crystal & symmetry & case & method & remark & result \\
\hline
Si & Fd$\bar{3}$m, #227 & interstitial Hf at the full screw dislocation core, Burgers vector 1/2⟨110⟩, line along ⟨110⟩, core structure: glide set, reconstructed with a double period, one defect per 15.4 Å of line & DFT-r2SCAN & this method missed its lab check & binding energy to the dislocation (positive if they attract, Fermi level at mid-gap, charge 0 at the core and +1 in the bulk) 1.72 eV; binding energy to the dislocation (positive if they attract, charge +1) 1.50 eV; binding energy to the dislocation (positive if they attract, charge 0) 1.96 eV \\
GaP & F-43m & interstitial Ni at the P core of the Lomer edge dislocation, Burgers vector 1/2⟨110⟩, line along ⟨110⟩, glide plane (001), core structure: 5/7 ring, one defect per 15.4 Å of line & dielectric-dependent r2SCAN hybrid on r2SCAN geometries & the same calculation in r2SCAN missed its lab check in Si; the crystal between the cell's cores is strongly sheared & binding energy to the dislocation (positive if they attract, charge 0) 0.60 eV \\
GaN & P63mc & interstitial Be at the threading edge (a-type) dislocation, Burgers vector 1/3⟨11-20⟩, line along [0001], glide plane (1-100), core structure: 8 ring, one defect per 10.4 Å of line & DFT-r2SCAN & this method missed its lab check in Si; the clean core has a lower form, which was corrected for; the core shifts or is rebuilt, so it depends on the defects' spacing & binding energy to the dislocation (positive if they attract, Fermi level 0.5 eV above the valence band) 3.26 eV; binding energy to the dislocation (positive if they attract, Fermi level 2.03 eV above the valence band) 6.85 eV \\
SiC & P63mc & interstitial O at the C core of the Frank partial of vacancy type, 4H polytype, Burgers vector 1/4[0001], line along ⟨11-20⟩, fault plane (0001), lowest core structure found, one defect per 12.3 Å of line & HSE06 on r2SCAN geometries & the same calculation in r2SCAN missed its lab check in Si; the clean core has a lower form, which was corrected for & binding energy to the dislocation (positive if they attract, Fermi level 0.74 eV above the valence band) 5.54 eV; binding energy to the dislocation (positive if they attract, Fermi level 2.27 eV above the valence band) 4.17 eV \\
AlAs & F-43m & Fe on Al's site at the As core of the 30° Shockley partial, Burgers vector 1/6⟨112⟩, line along ⟨110⟩, glide plane (111), core structure: glide set, with its core atoms paired along the line, one defect per 16.1 Å of line & DFT-r2SCAN & this method missed its lab check in Si & binding energy to the dislocation (positive if they attract, charge 0) 0.06 eV \\
Ge & Fd-3m & Ti on Ge's site at the 90° Shockley partial, Burgers vector 1/6⟨112⟩, line along ⟨110⟩, glide plane (111), core structure: glide set, with the single-period reconstruction, one defect per 16.1 Å of line & HSE06 on r2SCAN geometries & the same calculation in r2SCAN missed its lab check in Si; the clean core has a lower form, which was corrected for; an electronic state is unsure & binding energy to the dislocation (positive if they attract, Fermi level 0.04 eV above the valence band) 1.24 eV; binding energy to the dislocation (positive if they attract, Fermi level 0.61 eV above the valence band) 1.35 eV \\